NiCo3Si8 (space group C2/m) by DFT (PBEsol) → minimum first-shell distance around Ni 2.321 angstrom, longest Ni bond length in the first coordination shell 2.335 angstrom